First-principles data

| formula | space group | functional | volume [Å³ per atom] |
|---|---|---|---|
| Ba3CaCuSi6O17 | Ama2 | DFT (r2SCAN) | 14.7 |
| PuGeI6 | C2/m | r2SCAN+rVV10 | 40.1 |